Within vdW-DF-cx, Mg2Ba2AsPH2 [P31m, No. 157] (remark: doubtful: it includes the strain energy of another functional's geometry) is found to have a mixing enthalpy with respect to P3m1 BaMgAsH and P3m1 BaMgPH of 0.784 meV per atom.